{"compound": "reaction Cu(dmap)2* → Cu(dmap)* + dmap* on Al-terminated θ-CuAl2(001) precovered with 16.4 H per nm²", "system": "1.83 nm² cell, dmap: 1-dimethylamino-2-propoxide", "method": "harmonic transition-state theory on RPBE//rev-vdW-DF2", "remark": "the surface itself rearranges; the layer rearranges into a higher form than its reference, and a lower one may exist; may include a further rebuilding of the surface; may be too fast, as any rise to the separated fragments isn't counted", "base-10 logarithm of the reaction probability per incident gas molecule at 300 °C, if not blocked by the layer": -3.1}
{"compound": "gas-phase dissociation Zr(NMe2)3(OSiH3) → Zr(NMe2)3 + SiH3O", "method": "B2GP-PLYP-D3(BJ)//ωB97X-D3(BJ)", "remark": "not checked against measurements", "bond dissociation energy at 0 K [eV]": 6.01}
{"compound": "Ge-doped AlN (P63mc, 2.78% of Al sites substituted, 1.3×10²¹ cm⁻³)", "system": "regularly spaced neutral dopants, constrained to the pristine r2SCAN cell, no SO coupling", "method": "TASK on r2SCAN geometries", "remark": "not checked against measurements", "calculated mean energy of the minority-spin Ge s level in the gap (above the valence band edge) [eV]": 5.29, "calculated bottom of the minority-spin Ge s level in the gap (above the valence band edge) [eV]": 5.04, "calculated top of the minority-spin Ge s level in the gap (above the valence band edge) [eV]": 5.40, "filling of the minority-spin Ge s level in the gap [%]": 0.0, "share on Ge of the minority-spin Ge s level in the gap [%]": 36}
{"compound": "GaN(10-10) with one NH₂ on each top Ga and one H on each top N, after adsorption of 1.0 HF per nm²", "system": "0.99 nm² slab cell", "method": "rev-vdW-DF2//r2SCAN+rVV10", "vacuum level shift relative to the unmodified surface, referenced to the electrostatic potential deep in the slab [eV]": 0.28}
{"compound": "the gas-phase silylation MoO2I2 + SiH2Cl2 → MoO2(SiHCl2)I + HI", "method": "r2SCAN-D4//ωB97X-D3(BJ)", "remark": "not checked against measurements", "Δ‡H at 298 K (singlet PES, referenced to separated reactants) [kJ mol⁻¹]": 154.5}
{"compound": "HfZrO₄ (hafnium zirconate)", "space_group": "Pc", "system": "N substitutional on O (N_O), on the O site with 2 Hf + 2 Zr neighbours at a mean 2.19 Å, and after electron capture on the O site with 2 Hf + 2 Zr neighbours at a mean 2.19 Å, net spin 0 μB at charge +5 and 1 μB at charge +4, metastable at charge +4", "method": "HISS", "remark": "it has rearranged away from the named sites; one charge is never the lowest (negative U); an unsure charge correction; a lower structure may be missing; the host also self-traps holes; such values missed their lab check", "FWHM at 0 K of the luminescence from hole capture by a centre of charge +4 [eV]": 0.49}
{"compound": "Ge(111) with one H on each top Ge atom", "system": "etch step (*Ge)SiHCl2 + H(g) → *Ge• + SiH2Cl2(g) (H• breaking the last Si-Ge back bond, from the Si side), 1.25 nm² slab cell", "method": "HSE06-D3(BJ)//r2SCAN+rVV10", "remark": "this method missed its lab check on barriers; any barrier to the etchant's arrival is left out; its electronic state is in doubt; semilocal DFT tends to lower or remove radicals' barriers; the saddle covers only a later part of the step", "forward activation energy, relative to the initial state (IS) [eV]": 0.25, "transition-state energy vs. reactants at infinite separation [eV]": -0.47, "overall barrier height with desorption, max(Ej − Ei) for state j after state i [eV]": 0.37}
{"compound": "wurtzite aluminium nitride", "space_group": "P6₃mc", "system": "Zr-Hf pair (Zr_Al–Hf_Al), charge 0, spin 1, about Cs symmetry, nucleus: Al with 4 N at 1.86 to 1.90 Å, 3.2 Å from the atom with the most spin, mean of 2 alike", "method": "DD-PBE0 on HSE06 geometries", "remark": "the ground state is unsure; the isotropic part lacks core polarization", "a_iso(²⁷Al) [MHz]": 2.93, "b(²⁷Al) = (A∥ − A_iso)/2 [MHz]": 0.41}
{"compound": "hexagonal La₂O₃(0001) hydroxylated to 10.0 OH groups/nm²", "system": "surface O atom (bonded to H and 2 La, and to Ti of the adsorbate; 0.1 Å above the adsorbate-free surface's top heavy atom) beside the adsorbed product of the step O-H* + Ti(NMe2)4 → O-Ti(NMe2)3* + HNMe2, coverage 0.83 × 10¹⁴ cm⁻²", "method": "r2SCAN on r2SCAN+rVV10 geometries", "remark": "one of several forms of this termination; the surface is metastable, as it has a lower form; the product may have lower forms; a little less sure, as it converged slowly", "QTAIM charge of O in the presence of the core hole, including the hole's charge [e]": -0.85}
{"compound": "reaction Ti(N(CH3)2)2Cl2(g) + NH3(g) → TiN(s) + 3/2 HN(CH3)2(g) + 1/2 CH3NCH2(g) + 2 HCl(g)", "method": "optB88-vdW//rev-vdW-DF2", "remark": "this method missed its lab check, putting depositions too far uphill", "ZPE-uncorrected reaction energy (electronic energies only) [eV]": 1.51, "Gibbs free energy of reaction at 200 °C and 1 bar partial pressure of each gas [eV]": 0.11, "Gibbs free energy of reaction at 300 °C and 1 bar partial pressure of each gas [eV]": -0.13, "Gibbs free energy of reaction at 400 °C and 1 bar partial pressure of each gas [eV]": -0.37}
{"compound": "amorphous In-Ga oxide (In:Ga = 1:1)", "system": "nearest metal to an H on metal at an O vacancy holding two H (charge 0)", "method": "HSE06 ΔSCF on r2SCAN geometries", "remark": "not checked against measurements; a learned potential made the glass; some sites include a lasting rearrangement of the glass", "ΔEB(In 3d) relative to the In average in the defect-free film (mean of 7 sites where the atom is In) [eV]": -0.04, "minimum In 3d core-level binding-energy shift over 7 In sites (relative to the In mean in the defect-free film) [eV]": -0.35, "In 3d core-level shift (CLS) from the mean In 3d BE of the defect-free film, maximum across the 7 sites that are In [eV]": 0.24, "dispersion (1 s.d.) of indium 3d core-level shifts among the 7 such sites occupied by indium [eV]": 0.21}
{"compound": "the reaction TaCp(CO)4* + H* → Ta(CO)4* + CpH* on N-terminated ε-TaN(10-11)", "method": "harmonic transition-state theory on rev-vdW-DF2", "remark": "this method missed its lab check on barriers; only an estimate, as no saddle converged", "log10(kf/s⁻¹) at 200 °C, per site at unit coverages": 4.5, "log10(kf/s⁻¹) at 300 °C, per site at unit coverages": 6.2, "log10(kf/s⁻¹) at 400 °C, per site at unit coverages": 7.4, "base-10 logarithm of the per-site reverse rate constant in s⁻¹ at 300 °C and unit coverages": -5.0}
{"compound": "one H atom on free-standing monolayer h-BN with a 21.8° tilt boundary of pentagons and heptagons, with B-B bonds", "system": "the relaxed defect's two sides differ, and one is called the upper", "method": "transition-state theory on RPBE-D3(0) on r2SCAN+rVV10 geometries", "remark": "not checked against measurements; the atom probably desorbs more easily than it passes; rough, by a factor of ten or more; no tunnelling", "log10(k / s⁻¹) for passage through the sheet from the landing site on approach from above, 25 °C": -16.0, "log10(k / s⁻¹) for passage through the sheet from the landing site on approach from above, 400 °C": 0.3}
{"compound": "the reaction Ni(acac)2* + H* → Ni(acac)* + Hacac* on Al-terminated NiAl(100)", "system": "Hacac: acetylacetone (enol), acac: acetylacetonate", "method": "harmonic transition-state theory on optB88-vdW//rev-vdW-DF2", "remark": "the same calculation in rev-vdW-DF2 missed its lab check on barriers; the path may rise further; an H atom lies under the surface at this top, so a lower path may exist; the barrier may be far too high, as the path may not begin at the reactant's lowest pose; only an estimate, as no saddle converged", "log10(kf/s⁻¹) at 200 °C, per site at unit coverages": -16.1, "log10(kf/s⁻¹) at 300 °C, per site at unit coverages": -11.0, "log10(kf/s⁻¹) at 400 °C, per site at unit coverages": -7.3, "base-10 logarithm of the per-site reverse rate constant in s⁻¹ at 300 °C and unit coverages": -9.0}
{"compound": "decomposition of SiH₃Cl* to SiH₃* + Cl* over silicon-terminated Mo₃Si(110) with preadsorbed iodine (5.9 atoms/nm²)", "system": "slab cell with a surface area of 1.35 nm²", "method": "harmonic transition-state theory on rev-vdW-DF2", "remark": "this method missed its lab check on clean surfaces' barriers", "200 °C forward rate constant, log10(k/s⁻¹)": -3.2, "300 °C forward rate constant, log10(k/s⁻¹)": -0.9, "400 °C forward rate constant, log10(k/s⁻¹)": 0.8, "base-10 logarithm of the reaction probability per incident gas molecule at 300 °C, if not blocked by the layer": -14.0}
{"compound": "gaseous Ta(SH)5", "system": "name: pentakis(sulfanyl)tantalum", "method": "binary-encounter-Bethe (BEB) theory on G0W0 levels//ωB97X-D3(BJ)", "remark": "not checked against measurements", "kiz (Maxwellian, Te = 2 eV) [m³/s]": 1e-15, "kiz (Maxwellian, Te = 3 eV) [m³/s]": 8e-15, "kiz (Maxwellian, Te = 5 eV) [m³/s]": 4.7e-14, "kiz (Maxwellian, Te = 10 eV) [m³/s]": 2.2e-13}